Calculated properties

According to transition-state theory on ωB97M-V//PBE0-D3(BJ), the gas-phase reaction Ti(C5Me5)(OtBu)3 → Ti(C5Me5)(OH)(OtBu)2 + Me2C=CH2 (remark: not checked against measurements) has a log10 of the high-pressure rate constant in s⁻¹ (200 °C) of -12.3, a log10 of the high-pressure rate constant in s⁻¹ (300 °C) of -7.8 and a log10 of the high-pressure rate constant in s⁻¹ (400 °C) of -4.6. According to transition-state theory on PBE0-D3(BJ), the gas-phase reaction SiH2(NHtBu)2 → Si(NHtBu)2 + H2 (remark: not checked against measurements) has a log10 of the high-pressure rate constant in s⁻¹ (200 °C) of -17.8, a log10 of the high-pressure rate constant in s⁻¹ (300 °C) of -12.4 and a log10 of the high-pressure rate constant in s⁻¹ (400 °C) of -8.5. According to transition-state theory on CCSD(T)//PBE0-D3(BJ), the gas-phase reaction SiMe3(NEtMe) → SiMe3(NHMe) + C2H4 (remark: not checked against measurements) has a log10 of the high-pressure rate constant in s⁻¹ (200 °C) of -17.5, a log10 of the high-pressure rate constant in s⁻¹ (300 °C) of -12.2 and a log10 of the high-pressure rate constant in s⁻¹ (400 °C) of -8.4. According to transition-state theory on r2SCAN-D4//PBE0-D3(BJ), the gas-phase reaction V(NEtMe)4 → V(NHMe)(NEtMe)3 + C2H4 (remark: not checked against measurements) has a log10 of the high-pressure rate constant in s⁻¹ (200 °C) of -15.2, a log10 of the high-pressure rate constant in s⁻¹ (300 °C) of -10.2 and a log10 of the high-pressure rate constant in s⁻¹ (400 °C) of -6.7. According to transition-state theory on ωB97M(2)//PBE0-D3(BJ), the gas-phase reaction Sn(iPr)(NMe2)3 → SnH(iPr)(NMe2)2 + MeN=CH2 (remark: not checked against measurements) has a log10 of the high-pressure rate constant in s⁻¹ (200 °C) of -13.7, a log10 of the high-pressure rate constant in s⁻¹ (300 °C) of -8.9 and a log10 of the high-pressure rate constant in s⁻¹ (400 °C) of -5.6. According to transition-state theory on PBE0-D3(BJ), the gas-phase reaction InMe2(OtBu) → InMe2(OH) + Me2C=CH2 (remark: not checked against measurements) has a log10 of the high-pressure rate constant in s⁻¹ (200 °C) of -13.0, a log10 of the high-pressure rate constant in s⁻¹ (300 °C) of -8.3 and a log10 of the high-pressure rate constant in s⁻¹ (400 °C) of -5.0. At the transition-state theory on r2SCAN-D4//PBE0-D3(BJ) level, the gas-phase reaction Te(OEt)2 → TeH(OEt) + MeCHO (remark: not checked against measurements) shows a log10 of the high-pressure rate constant in s⁻¹ (200 °C) of -5.1, a log10 of the high-pressure rate constant in s⁻¹ (300 °C) of -1.8 and a log10 of the high-pressure rate constant in s⁻¹ (400 °C) of 0.5. According to transition-state theory on CCSD(T)//ωB97M-V, the gas-phase reaction AsH2Br → AsH + HBr (remark: not checked against measurements; the products need a change of spin) has a log10 of the high-pressure rate constant in s⁻¹ (200 °C) of -12.3, a log10 of the high-pressure rate constant in s⁻¹ (300 °C) of -7.7 and a log10 of the high-pressure rate constant in s⁻¹ (400 °C) of -4.4. At the transition-state theory on ωB97M(2)//PBE0-D3(BJ) level, the gas-phase reaction SnH3(OiPr) → SnH3(OH) + propene (remark: not checked against measurements) shows a log10 of the high-pressure rate constant in s⁻¹ (200 °C) of -14.4, a log10 of the high-pressure rate constant in s⁻¹ (300 °C) of -9.5 and a log10 of the high-pressure rate constant in s⁻¹ (400 °C) of -6.0. At the transition-state theory on ωB97M(2)//PBE0-D3(BJ) level, the gas-phase reaction InMe2(NiPr2) → InHMe2 + iPrN=CMe2 (remark: not checked against measurements) shows a log10 of the high-pressure rate constant in s⁻¹ (200 °C) of -0.9, a log10 of the high-pressure rate constant in s⁻¹ (300 °C) of 1.6 and a log10 of the high-pressure rate constant in s⁻¹ (400 °C) of 3.4. According to transition-state theory on CCSD(T)//PBE0-D3(BJ), the gas-phase reaction GeH3(NMe2) → GeH4 + MeN=CH2 (remark: not checked against measurements) has a log10 of the high-pressure rate constant in s⁻¹ (200 °C) of -23.5, a log10 of the high-pressure rate constant in s⁻¹ (300 °C) of -17.1 and a log10 of the high-pressure rate constant in s⁻¹ (400 °C) of -12.6. At the transition-state theory on r2SCAN-D4//ωB97M-V level, the gas-phase reaction Hf(OEt)4 → HfH(OEt)3 + MeCHO (remark: not checked against measurements; the saddle lies below the separated products) shows a log10 of the high-pressure rate constant in s⁻¹ (200 °C) of -9.7, a log10 of the high-pressure rate constant in s⁻¹ (300 °C) of -5.8 and a log10 of the high-pressure rate constant in s⁻¹ (400 °C) of -3.0. At the transition-state theory on ωB97M-V//PBE0-D3(BJ) level, the gas-phase reaction AgEt → AgH + C2H4 (remark: not checked against measurements) shows a log10 of the high-pressure rate constant in s⁻¹ (200 °C) of -10.6, a log10 of the high-pressure rate constant in s⁻¹ (300 °C) of -6.4 and a log10 of the high-pressure rate constant in s⁻¹ (400 °C) of -3.5. At the transition-state theory on r2SCAN-D4//PBE0-D3(BJ) level, the gas-phase reaction SnCl3(StBu) → SnCl3(SH) + Me2C=CH2 (remark: not checked against measurements) shows a log10 of the high-pressure rate constant in s⁻¹ (200 °C) of -2.9, a log10 of the high-pressure rate constant in s⁻¹ (300 °C) of 0.1 and a log10 of the high-pressure rate constant in s⁻¹ (400 °C) of 2.2. At the transition-state theory on PBE0-D3(BJ) level, the gas-phase reaction Be(NEtMe)2 → Be(NHMe)(NEtMe) + C2H4 (remark: not checked against measurements) shows a log10 of the high-pressure rate constant in s⁻¹ (200 °C) of -18.4, a log10 of the high-pressure rate constant in s⁻¹ (300 °C) of -12.8 and a log10 of the high-pressure rate constant in s⁻¹ (400 °C) of -8.8. According to transition-state theory on r2SCAN-D4//PBE0-D3(BJ), the gas-phase reaction Sn(NEt2)2 → SnH(NEt2) + EtN=CHMe (remark: not checked against measurements) has a log10 of the high-pressure rate constant in s⁻¹ (200 °C) of 1.0, a log10 of the high-pressure rate constant in s⁻¹ (300 °C) of 3.2 and a log10 of the high-pressure rate constant in s⁻¹ (400 °C) of 4.7. According to transition-state theory on ωB97M(2)//PBE0-D3(BJ), the gas-phase reaction Ta(NtBu)H(NEtMe)2 → Ta(NtBu)(NEtMe) + HNEtMe (remark: not checked against measurements; the saddle lies below the separated products) has a log10 of the high-pressure rate constant in s⁻¹ (200 °C) of -17.8, a log10 of the high-pressure rate constant in s⁻¹ (300 °C) of -11.3 and a log10 of the high-pressure rate constant in s⁻¹ (400 °C) of -6.7. According to transition-state theory on r2SCAN-D4//PBE0-D3(BJ), the gas-phase reaction GaH2F → GaH + HF (remark: not checked against measurements) has a log10 of the high-pressure rate constant in s⁻¹ (200 °C) of -10.5, a log10 of the high-pressure rate constant in s⁻¹ (300 °C) of -6.2 and a log10 of the high-pressure rate constant in s⁻¹ (400 °C) of -3.3. According to transition-state theory on ωB97M(2)//PBE0-D3(BJ), the gas-phase reaction GeCl3(NHEt) → GeCl3(NH2) + C2H4 (remark: not checked against measurements) has a log10 of the high-pressure rate constant in s⁻¹ (200 °C) of -20.1, a log10 of the high-pressure rate constant in s⁻¹ (300 °C) of -14.2 and a log10 of the high-pressure rate constant in s⁻¹ (400 °C) of -10.0. According to transition-state theory on CCSD(T)//PBE0-D3(BJ), the gas-phase reaction InMe2(NHMe) → InHMe2 + HN=CH2 (remark: not checked against measurements) has a log10 of the high-pressure rate constant in s⁻¹ (200 °C) of -3.4, a log10 of the high-pressure rate constant in s⁻¹ (300 °C) of -0.6 and a log10 of the high-pressure rate constant in s⁻¹ (400 °C) of 1.4. According to transition-state theory on ωB97M(2)//PBE0-D3(BJ), the gas-phase reaction AlH2(OMe) → AlH3 + HCHO (remark: not checked against measurements; the saddle lies below the separated products) has a log10 of the high-pressure rate constant in s⁻¹ (200 °C) of -7.5, a log10 of the high-pressure rate constant in s⁻¹ (300 °C) of -3.9 and a log10 of the high-pressure rate constant in s⁻¹ (400 °C) of -1.3. According to transition-state theory on CCSD(T)//PBE0-D3(BJ), the gas-phase reaction GaH2(iBu) → GaH + isobutane (remark: not checked against measurements) has a log10 of the high-pressure rate constant in s⁻¹ (200 °C) of -14.8, a log10 of the high-pressure rate constant in s⁻¹ (300 °C) of -9.8 and a log10 of the high-pressure rate constant in s⁻¹ (400 °C) of -6.4. According to transition-state theory on ωB97M(2)//PBE0-D3(BJ), the gas-phase reaction SiCl3(StBu) → SiCl3(SH) + Me2C=CH2 (remark: not checked against measurements) has a log10 of the high-pressure rate constant in s⁻¹ (200 °C) of -6.9, a log10 of the high-pressure rate constant in s⁻¹ (300 °C) of -3.2 and a log10 of the high-pressure rate constant in s⁻¹ (400 °C) of -0.6. According to transition-state theory on ωB97M-V//PBE0-D3(BJ), the gas-phase reaction SbH2(NiPr2) → SbH + HNiPr2 (remark: not checked against measurements; the products need a change of spin) has a log10 of the high-pressure rate constant in s⁻¹ (200 °C) of -5.6, a log10 of the high-pressure rate constant in s⁻¹ (300 °C) of -2.3 and a log10 of the high-pressure rate constant in s⁻¹ (400 °C) of 0.0. According to transition-state theory on r2SCAN-D4//PBE0-D3(BJ), the gas-phase reaction AlMe2(NHiPr) → AlHMe2 + HN=CMe2 (remark: not checked against measurements; the saddle lies below the separated products) has a log10 of the high-pressure rate constant in s⁻¹ (200 °C) of -0.5, a log10 of the high-pressure rate constant in s⁻¹ (300 °C) of 1.9 and a log10 of the high-pressure rate constant in s⁻¹ (400 °C) of 3.6. According to transition-state theory on PBE0-D3(BJ), the gas-phase reaction AlH2F → AlH + HF (remark: not checked against measurements) has a log10 of the high-pressure rate constant in s⁻¹ (200 °C) of -21.3, a log10 of the high-pressure rate constant in s⁻¹ (300 °C) of -15.2 and a log10 of the high-pressure rate constant in s⁻¹ (400 °C) of -10.8. At the transition-state theory on ωB97M(2)//ωB97M-V level, the gas-phase reaction Mo(NtBu)2(OtBu)2 → Mo(NtBu)2(OH)(OtBu) + Me2C=CH2 (remark: not checked against measurements) shows a log10 of the high-pressure rate constant in s⁻¹ (200 °C) of -11.7, a log10 of the high-pressure rate constant in s⁻¹ (300 °C) of -7.1 and a log10 of the high-pressure rate constant in s⁻¹ (400 °C) of -3.9. At the transition-state theory on CCSD(T)//PBE0-D3(BJ) level, the gas-phase reaction La(nPr)3 → LaH(nPr)2 + propene (remark: not checked against measurements; the saddle lies below the separated products) shows a log10 of the high-pressure rate constant in s⁻¹ (200 °C) of 5.1, a log10 of the high-pressure rate constant in s⁻¹ (300 °C) of 6.6 and a log10 of the high-pressure rate constant in s⁻¹ (400 °C) of 7.7. According to transition-state theory on r2SCAN-D4//PBE0-D3(BJ), the gas-phase reaction Ga(nPr)Cl2 → GaHCl2 + propene (remark: not checked against measurements) has a log10 of the high-pressure rate constant in s⁻¹ (200 °C) of -5.8, a log10 of the high-pressure rate constant in s⁻¹ (300 °C) of -2.5 and a log10 of the high-pressure rate constant in s⁻¹ (400 °C) of -0.2. According to transition-state theory on PBE0-D3(BJ), the gas-phase reaction HfCl3(NHEt) → HfHCl3 + HN=CHMe (remark: not checked against measurements; the saddle lies below the separated products) has a log10 of the high-pressure rate constant in s⁻¹ (200 °C) of -7.0, a log10 of the high-pressure rate constant in s⁻¹ (300 °C) of -2.8 and a log10 of the high-pressure rate constant in s⁻¹ (400 °C) of -0.4. According to transition-state theory on PBE0-D3(BJ), the gas-phase reaction Te(NiPr2)2 → TeH(NiPr2) + iPrN=CMe2 (remark: not checked against measurements) has a log10 of the high-pressure rate constant in s⁻¹ (200 °C) of -6.1, a log10 of the high-pressure rate constant in s⁻¹ (300 °C) of -2.7 and a log10 of the high-pressure rate constant in s⁻¹ (400 °C) of -0.3. At the transition-state theory on r2SCAN-D4//PBE0-D3(BJ) level, the gas-phase reaction Zr(iPr)(NMe2)3 → ZrH(NMe2)3 + propene (remark: not checked against measurements) shows a log10 of the high-pressure rate constant in s⁻¹ (200 °C) of -0.8, a log10 of the high-pressure rate constant in s⁻¹ (300 °C) of 1.5 and a log10 of the high-pressure rate constant in s⁻¹ (400 °C) of 3.2.